First-principles data

Calculations on a $\mathrm{Te_{S}}$ center (next to 1 Cd and 3 Mg) in Mg$_3$Cd$_4$S$_4$Se$_3$ [P1, No. 1] (1 in every 8 substituted) with PET-OMat-S (machine-learned potential) yield a substitution energy E$_{sub}$ of 1.00 eV.
With r2SCAN, we obtain for vanadium on the Ta site (site 1 of 2) in 4Hb-TaS$_2$ (1 in every 12 substituted) (remark: doubtful: the cells may be in different spin or electronic states, so their differences needn't come from the stated change) a DOS within ~0.4 eV of E$_F$ of 0.460 states/eV per atom, a degree of spin polarisation around E$_F$ of -2.10 % and a net magnetic moment of the simulation cell (spin only) of 4.312 μB.
With PBEsol, we obtain for a $\mathrm{Bi_{Sn}}$ center (site 1 of 2) in Ba$_4$Sn$_3$O$_{10}$ [I4/mmm, No. 139] (1 in every 6 substituted) (remark: doubtful) a net magnetic moment of the simulation cell (spin only) of 0.368 μB and a max. atomic spin moment m$_s$ of 0.055 μB.
With r2SCAN+SOC, we obtain for the (100) surface plane of Y$_2$HfGa$_2$ [P4/mbm, No. 127] (thickness t = 7.3 Å) (remark: doubtful: it includes the strain energy of another functional's geometry) a surface formation energy of 1.71 J m⁻².
With vdW-DF3-opt2, we obtain for the (110) surface plane of Ag$_2$SiAs$_2$ [I$\bar{4}$2d, No. 122] (thickness t = 14.4 Å) an ionization potential (IP) of 5.08 eV.
Calculations on Ba2ZnIn [I4/mmm] with HSE06 yield a DOS within ~0.4 eV of E$_F$ of 0.680 states/eV per atom.
With r2SCAN, we obtain for vanadium on the Ca site in CaAl$_2$O$_4$ [P2$_1$/m, No. 11] (1 in every 4 substituted) a calculated HOMO-LUMO gap of 2.299 eV.
Calculations on the (001) surface plane of Hf$_2$Ta$_3$ [C2/m, No. 12] (thickness t = 14.5 Å) with OFR2 (remark: doubtful: it includes the strain energy of another functional's geometry) yield a surface formation energy of 2.22 J m⁻².
Calculations on the (010) surface of Ge5S2Se2Te [Cm] (7.8 Å film) with HSE06 yield a CBM depth below vacuum of 3.90 eV.
Calculations on Y$_2$FeC$_2$ [C2/m, No. 12] with PBEsol yield a shortest interatomic distance of 1.833 Å.
With PBEsol, we obtain for a neutral $\mathrm{v_{K}}$ center (site 1 of 2) in K$_3$Ta$_2$FeO$_9$ [P$\bar{3}$m1, No. 164] (30-atom simulation cell, with respect to the elemental phases) a defect formation energy of 4.30 eV.
Calculations on WSnS3Se [Imm2] with PBEsol yield a lowest optical phonon frequency at Γ (imaginary shown as negative) of 26.29 cm^-1.
With HSE06, we obtain for CrAl$_4$ [I4/m, No. 87] a DOS within ~0.2 eV of E$_F$ of 0.222 states/eV per atom, a degree of spin polarisation around E$_F$ of -6.08 % and a max. atomic spin moment m$_s$ of 0.883 μB.
Calculations on the (11$\bar{2}$0) surface plane of ZrTiNb$_2$N$_4$ [P3m1, No. 156] (thickness t = 4.5 Å) with PBEsol yield a work function Φ of 3.80 eV.
With r2SCAN, we obtain for a neutral $\mathrm{Li_{i}}$ center in BaLaNO [R3m, No. 160] (28-atom simulation cell, with respect to the elemental phases) a defect formation energy of 1.06 eV.
With HSE06, we obtain for the (110) surface of La2AuGe [Fm-3m] (7.9 Å film) a work function Φ of 3.12 eV.